Calculated properties

compound & space group & case & functional & result \\
\hline
Sn$_{2}$SeS & Pmn2$_{1}$ & temperature: 600, bands: hse06, carriers: holes, doping: 19 & AMSET without the carriers' screening of phonons (r2SCAN's bands fitted to HSE06's, with spin-orbit coupling) & Fröhlich scattering fraction for holes in the impurity-free crystal at 600 K 86 %; inverse hole lifetime due to polar phonons in the impurity-free crystal at 600 K 107.1 per ps; AMSET-predicted Seebeck coefficient α at n$_{h}$ = 10¹⁹ cm⁻³ and T = 600 K 366 μV K⁻¹ \\
paraelectric lead bismuth niobate & - & - & a calculation of effective masses (r2SCAN on HSE06's structure, without spin-orbit coupling) & energy separation to the next conduction band at the CBM 0.00 eV; minimum VB1–VB2 splitting over states near the VBM 0.72 eV; smallest principal effective mass of holes 0.56 m₀; magnitude of the exchange splitting of the valence band edge 0.00 eV; vertical energy spacing from the valence band edge to the next band below 0.80 eV \\
CuAu-ordered InAlAs$_{2}$ & P$\bar{4}$m2 & - & Boltzmann equation in r2SCAN & off-diagonal fraction κ$_{OD}$/κ$_{L}$ at 300 K (BTE, r2SCAN) 0.20 %; ratio of maximum to minimum directional lattice thermal conductivity at 300 K from the Boltzmann transport equation with the r2SCAN functional 1.36; lowest directional κ$_{L}$ at 300 K (r2SCAN) 20.5 W/(m·K); average relative linewidth ⟨Γ/ω⟩ at 300 K from the r2SCAN phonon Boltzmann equation 0.44 %; average κ$_{L}$ at 300 K (BTE, r2SCAN) 25.44 W/(m·K) \\
Ag$_{3}$GeTe$_{4}$ & Pm$\bar{3}$m & - & r2SCAN+rVV10 & shear modulus μ 26 GPa; elastic modulus 70 GPa \\
Rb2CuSb & Cmcm & - & r2SCAN+rVV10 & density 4.20 g/cc; decomposition energy ΔE$_{d}$ (compound minus competing phases) 37 meV atom⁻¹; E$_{coh}$ per atom 2.52 eV atom⁻¹ \\
Cr3Rh7 & Amm2 & - & r²SCAN & mean atomic volume 14 Å^3/atom \\
ZnAlSbTe & Pmm2 & - & r2SCAN+rVV10 & magnetic moment per atom 0.0 μB per atom \\
HfZrN$_{2}$ (hafnium zirconium nitride) & R$\bar{3}$m & - & r²SCAN & E$_{form}$ -1.9 eV atom⁻¹ \\
La3YO6 & R-3 & gap: HSE06, wavelength: 589, thickness: 500 & r2SCAN with independent particles and HSE06's gap & variation of the optical absorption onset with polarisation 0.25 eV; abs. coeff. (589 nm) 0.00 per μm; photovoltaic efficiency limit for an absorber thickness of 500 nm 0.0 %; ε$_{∞}$ (IPA) 3.73; ν$_{d}$ 39.8 \\
langasite (La$_{3}$Ga$_{5}$SiO$_{14}$) & P3 & - & DD-RSH-CAM with spin-orbit coupling & theoretical E$_{g}$ 7.0 eV \\
La$_{4}$GaTe$_{3}$ (lanthanum gallium telluride) & P2/c & - & r²SCAN & mean atomic volume 34 Å^3/atom \\
Re$_{2}$C (rhenium carbide) & P6$_{3}$/mmc & - & rev-vdW-DF2 & theoretical E$_{g}$ 0.0 eV \\